Computed values

monoclinic hafnium oxide in P2_1/c, F_{O}-H_{i} associate, charge 0, at a 3-fold site of O, C1 symmetry, local vibrational mode: the highest of 3
functional: HSE06 at r2SCAN's lattice
harmonic vibrational wavenumber: 1421 1/cm

single gas-phase pair of neutral Be and Nb atoms, lowest state found, head-on (180° c.m. scattering), c.m. energies
functional: scalar-relativistic MP2
remark: not checked against measurements
r_min at 1 eV: 1.766 Å
r_min at 3 eV: 1.582 Å
r_min at 10 eV: 1.268 Å
r_min at 30 eV: 1.017 Å
r_min at 100 eV: 0.765 Å
r_min at 300 eV: 0.543 Å

reactant complex (RC) of the silylation CuCl(g) + Si2H6(g) → Cu(SiH3)(g) + SiH3Cl(g), in the singlet electronic state
functional: ωB97X-D3(BJ)
d(Cu–Cl) for the bond broken by the reaction: 2.10 Å
Cu-Cl MBO (bond broken on reaction): 0.98
bond length d_Si–Si of the cleaving bond: 2.35 Å
Mayer bond order of the silicon–silicon bond that breaks during the reaction: 0.88
r_Cu–Si (bond formed during the reaction): 2.39 Å
MBO(Cu–Si) for the bond formed during the reaction: 0.49

clean Cu(111), (cyclopentadienyl)tris(dimethylamido)hafnium adsorbed on a full inhibitor layer of benzotriazole (bound by benzotriazole → C6H4N3* + ½ H2; 4.7 per nm²), less one molecule per cell,, 1.48 nm² supercell
functional: r2SCAN+rVV10
remark: not checked against measurements
adsorption energy of the intact molecule, negative when bound: -0.83 eV

amorphous gallium zinc oxide with an atomic Ga:Zn ratio of 5:1, O atom (neighbours Ga at 1.87 Å (which has 4 O), Ga at 1.88 Å (4 O), Ga at 1.89 Å (4 O); 2.96 Å from the defect) at an O vacancy holding one H (charge 0; as H on metal; the missing O was bonded to 2 Ga and 1 Zn; nearest metals Ga at 1.8 Å, Zn at 2.0 Å, Ga at 2.2 Å, Ga at 2.6 Å and Ga at 2.8 Å)
functional: LAK on r2SCAN geometries
remark: not checked against measurements; a learned potential made the glass; this form is never the stable one in HSE06
¹⁷O Fermi contact term: -95.0 MHz
smallest-magnitude ¹⁷O A-tensor principal component: -88.0 MHz
¹⁷O hyperfine coupling Ayy (intermediate-magnitude principal value): -88.0 MHz
¹⁷O hyperfine principal value (largest in magnitude): -109 MHz

Mo(CH2CHCH)Cp(CO)2 adsorbed on Mo(110)
functional: optB88-vdW//rev-vdW-DF2
remark: the same calculation in rev-vdW-DF2 missed its lab check
E_f (vs. Mo(s), CH4(g), H2O(g), H2(g)): 6.90 eV

gas-phase reaction InH3(NH2Me) → InH3 + MeNH2
functional: a collision-limit estimate on r2SCAN-D4//PBE0-D3(BJ)
remark: not checked against measurements
log10 of an upper bound on the high-pressure rate constant in s⁻¹ at 200 °C: 7.2
log10 of an upper bound on the high-pressure rate constant in s⁻¹ at 300 °C: 8.8
log10 of an upper bound on the high-pressure rate constant in s⁻¹ at 400 °C: 10.0

(0001) face of ruthenium with 25% of its hcp hollows filled by oxygen in a 2×2 superstructure, F atom (bonded to Ru of the surface; one of 2 alike) of reacted XeF2 (split into Xe (on Ru) and 2 × F (on Ru)), surface coverage 0.99 nm⁻²
functional: PBEsol ΔSCF on r2SCAN+rVV10 geometries
remark: its lab check passed, but had no case like this; other products may be lower
BE(F 1s) relative to the Fermi edge with single-line experimental calibration: 682.19 eV

OH/H2O-terminated AlN(0001) (3:1, one adsorbate on each top Al atom), surface O atom (bonded to H and Al; accepting an H bond from O; level with the surface's top heavy atom; one of 9 alike)
functional: HSE06 ΔSCF on r2SCAN+rVV10 geometries
remark: its lab check passed, but had no case like this; the slab has an unscreened polarization field; the surface is metastable, as it has a lower form
vacuum-referenced O 1s core-level binding energy calibrated against one experimental peak: 536.27 eV

AlH3Cl* on Rh(111)
functional: RPBE//rev-vdW-DF2
remark: the same calculation in rev-vdW-DF2 missed its lab check
ΔEf (vs. Al(s), HCl(g), H2(g)): -3.47 eV

monoclinic gallium oxide, O_{i}, most stable configuration of each charge state
functional: r²SCAN
remark: not checked against measurements
relaxation volume for q = -2, EF at the VBM: 9.9 Å3
charge-state -2 relaxation volume, Fermi level pinned to the conduction band edge: -4.5 Å3
strain derivative of the defect formation energy, dE_f/dε, for biaxial tension in the (001) plane, q = -2, EF at the VBM: -92 meV/%
linear coefficient of E_f(ε) for uniaxial stress in the [100] direction, ε > 0 in tension, charge state -2, εF at the VBM: 97 meV/%

InN (indium nitride) in P6_3mc, IDB*-type inversion domain boundary on the (10-10) plane, n-type, carrier concentration 2×10²⁰ cm⁻³
functional: r²SCAN
remark: not checked against measurements
planar fault energy: 210 mJ/m²

gaseous CaMe, name: methylcalcium
functional: ωB97X-D3(BJ)
net Hirshfeld charge on the Ca atom: 0.43 e
net Hirshfeld charge on the Me ligand: -0.43 e
unpaired spin population on calcium from Hirshfeld analysis: 0.94
Hirshfeld spin population of the methyl group: 0.06

H-covered 4H-SiC(000-1) surface with steps one bilayer high, reaction SiHCl(g) + H* → SiH2Cl* (insertion in a surface bond) at a surface Si atom at a step's edge, 2.62 nm² surface cell
functional: ωB97M-V//r2SCAN+rVV10
remark: not checked against measurements
activation energy from the adsorbed state: 0.59 eV
ΔETS with reactants at infinite separation as reference: -0.20 eV
backward reaction barrier: 1.72 eV

gaseous ZnPh2⁻, doublet, anion of: diphenylzinc
functional: ωB97X-D3(BJ)
remark: the ion is at best metastable
zero-point energy: 4.893 eV

Si(110) with a monolayer of H (one on each outermost Si atom), etch step (*Si)(*SiH)2SiCl + HCl(g) → (*Si)(*SiH)SiCl2 + *SiH2 (HCl breaking the Si-Si chain bond), 1.25 nm² surface cell
functional: HSE06-D3(BJ)//r2SCAN+rVV10
remark: r2SCAN+rVV10 missed its lab check on barriers
activation energy from the adsorbed state: 2.15 eV
saddle-point energy relative to the separated-reactant asymptote: 1.92 eV
ΔE‡_rev: 1.09 eV

quartz (silica) in P3_221, As_{Si}-Ge_{Si} associate, charge 0, spin 1/2, about C1 symmetry, nucleus: O with 1 Ge at 1.75 Å and 1 As at 1.86 Å, 1.86 Å from the atom with the most spin
functional: HSE06
remark: this charge is never the stable one
principal component of A(¹⁷O) with the smallest absolute value: -36.3 MHz
¹⁷O A-tensor eigenvalue of intermediate magnitude: -38.4 MHz
¹⁷O principal hyperfine coupling constant (largest in magnitude): -190 MHz
core-polarization contribution to the ¹⁷O isotropic hyperfine coupling constant: 42.9 MHz

gas-phase dissociative ionization e⁻ + IrMe(CO) → IrMe + CO⁺ + 2 e⁻
functional: B2GP-PLYP-D3(BJ)//ωB97X-D3(BJ)
remark: not checked against measurements; includes a large, rough spin-orbit shift
Eth (thermochemical, 0 K): 16.52 eV

clean Si0.75Ge0.25(001)-2×1, band of the bend of SiH bonded to two Cl and Si (the lower in wavenumber of 2 such; one mode per cell) at the reacting site after the step SiH2Cl2(g) → SiHCl2* + H* (at the two atoms of one dimer (bare Si and bare Si)), 2.4 nm² cell
functional: PBEsol
remark: not checked against measurements; the product may have lower forms; rough, from few k-points
IR intensity per cell summed over both in-plane directions: 86 km/mol

amorphous InGaZnO4 of low density (5.53 g/cm³), 14 O atoms (those within 4 Å of the defect) at an O vacancy holding one H (charge -1; as H on metal; the missing O was bonded to 1 In and 2 Zn; nearest metals Zn at 1.2 Å, In at 1.9 Å, Zn at 2.1 Å, Ga at 3.1 Å and Zn at 3.7 Å)
functional: r²SCAN
remark: not checked against measurements; a learned potential made the glass; metals trap two of the electrons, and in HSE06 such forms are almost never as stable as charge +1; includes a lasting rearrangement of the glass; without the cell's charged background, about 0.2 eV higher per unit of positive charge
average initial-state O 1s core-level binding energy shift relative to the same atoms in the defect-free structure: -0.09 eV

IrSi (iridium monosilicide) in Pnma, 0.2 at.% Si-rich
functional: RPBE + transition-state theory with r2SCAN vibrations
remark: the same calculation in r2SCAN missed its lab check on diffusion in compounds; the perfect crystal would probably distort at 0 K; a lower path may exist; the crystal distorts easily, so it may depend on the cell; may not be converged with the cell's size
Ea of the formula-unit net-transport diffusivity (not tracer) at 300 °C, ∥ a: 2.78 eV
log10 Da of whole formula units (Da in cm²/s, net transport along a, not tracer) at 100 °C: -40.8
log10 Da of whole formula units (Da in cm²/s, net transport along a, not tracer) at 300 °C: -27.6
log10 Da of whole formula units (Da in cm²/s, net transport along a, not tracer) at 400 °C: -24.0

wurtzite Al0.67Sc0.33N with Si on 8.33% of the cation sites and C on 8.33% of the anion sites, stress-free, one quasi-random Al28Sc16Si4C4N44 cell
functional: r²SCAN
basal-plane static dielectric constant at fixed strain: 9.98
static dielectric constant parallel to c at constant strain, ε∥^S: 14.53

gaseous AlCl2(NMe3)⁻, singlet, anion of: dichloro(trimethylamine)aluminium
functional: ωB97X-D3(BJ)
center-to-ligand Al-Cl separation: 2.324 Å
internuclear separation R(Al–N): 2.570 Å
bond angle ∠(Cl–Al–Cl): 98 °
θ_Cl-Al-N: 86 °

diamond-cubic germanium in Fd-3m, Br_{Ge}, defect charge +1, concentration 1e20 cm⁻³, carrier-phonon scattering not included
functional: PBEsol (partly with r2SCAN force constants) + T-matrix and Boltzmann transport
remark: the same calculation in r2SCAN missed its lab check on dopants that give free carriers; rough, as its electronic state depends on the k-points; the host's gap nearly or wholly closes in this functional
phonon thermal conductivity kph at 300 K for a Casimir length of 20 nm: 5.40 W/mK
phonon thermal conductivity kph at 300 K for a Casimir length of 100 nm: 9.02 W/mK
phonon thermal conductivity kph at 300 K for a Casimir length of 1000 nm: 13.6 W/mK

rutile SnO2 in P42/mnm, N on O's site next to a vacancy of O, charge +1, atom: O with 3 Sn at 2.04 to 2.10 Å, 2.8 Å from the defect
functional: r2SCAN ΔSCF
remark: such values missed their lab check
O 1s core-electron binding energy shift (ΔCEBE) relative to the pristine lattice: 0.60 eV
O 1s initial-state CLS vs. defect-free bulk: 0.73 eV
final-state term of the O 1s CLS (referenced to the defect-free bulk): -0.13 eV

La–Ce co-doped polar o-phase HfO2 (Pca2_1) with La on 6.25% and Ce on 3.12% of cation sites, compensated by vacancies on 1.56% of O sites, at zero stress, single quasirandom Hf29La2CeO63 supercell without domain walls, tensor axes: 1 long axis, 3 along P (P = 0 in fluorite)
functional: PBEsol
remark: not checked against measurements
stress-form piezoelectric constant (e33): -1.40 C/m²
stress-form piezoelectric constant (e31): -1.30 C/m²
stress-form piezoelectric constant (e32): -1.31 C/m²
stress-form piezoelectric constant (e15): -0.20 C/m²
stress-form piezoelectric constant (e24): 0.65 C/m²

Si0.5Ge0.5(100), with OH on each dimer's Si and H on its Ge, on alternate sides of the row, etch step (*Ge)(*GeH)(*Si)Si(OH) + HF(g) → (*Ge)(*Si)SiF(OH) + *GeH2 (HF breaking the Si-Ge dimer bond), at the Si that starts bonded to O at 1.66, Si at 2.36, Ge at 2.40 and Ge at 2.46 Å, whose 2.46 Å bond breaks, 1.22 nm² cell
functional: r2SCAN+rVV10
remark: one random arrangement of the alloy
barrier ZPE correction (referenced to the adsorbed initial state): -0.10 eV
ZPE correction to ETS (referenced to the separated reactants): -0.01 eV
ZPE correction to the reactant adsorption energy: 0.09 eV
vibrational zero-point correction to the product energy with respect to the infinitely separated reactants: 0.04 eV

Pca2₁ Hf0.5Zr0.5O2 with 12.5% In on cation sites, compensated by vacancies on 3.12% of O sites, at zero stress, single quasirandom Hf14Zr14In4O62 supercell without domain walls, tensor axes: 1 long axis, 3 along P (P = 0 in fluorite)
functional: r²SCAN
remark: not checked against measurements
stiffness tensor element c44: 70 GPa
stiffness tensor element c55: 52 GPa
stiffness tensor element c66: 90 GPa

cluster of 4 Mn atoms on a MoS2 monolayer, lowest-energy geometry found, no chemical reaction with the support
functional: HSE06+D3(BJ)//r2SCAN+rVV10
remark: the same calculation in r2SCAN+rVV10 missed its lab check; rests on an intact structure that is metastable against reacting with the surface; its magnetic state differs between methods
energy released per atom when isolated adatoms aggregate into the cluster (positive if exothermic): 0.52 eV
binding energy per atom relative to free atoms (positive = bound): 1.45 eV
E_2 + E_2 − EN (adsorbed clusters, N the total number of atoms): 1.45 eV

OH-terminated amorphous Al2O3 (7.2 OH nm⁻²), MoO2Br2 adsorbed on a full inhibitor layer of aniline (bound by aniline + OH* → C6H6N* + H2O; 4.5 per nm²), 1.11 nm² periodic slab, gas held at 10 Pa
functional: transition-state theory on r2SCAN+rVV10
remark: not checked against measurements; one patch of a glass that a learned potential made; the slab has a lower form; with estimated vibrations
log10 θ_mol,eq (fractional, non-reactive) at 400 °C: -11.6

RuAl in Pm-3m, B migration by the interstitial mechanism, at the highest saddle for diffusion in three dimensions, B next to 4 Ru and 1 Al
functional: r²SCAN
ħω of B (softer of two modes perpendicular to the path, fixed host): 48 meV
higher vibrational energy ħω of B perpendicular to the migration path (host atoms fixed): 124 meV

wet-etch step in which aqueous H2F3⁻ breaks the Si-H bond in silicon native oxide (modeled as the cluster Si(OSiH3)3-H), explicit solvation by 3 further H2O, 1 mol dm⁻³ etchant, associative mechanism as an alternative to the lowest route found
functional: ωB97M-V/C-PCM//B3LYP-D4
remark: this method missed its lab check
Gibbs free energy barrier at 25 °C (largest rise from the reactants or any preceding minimum): 86.7 kJ/mol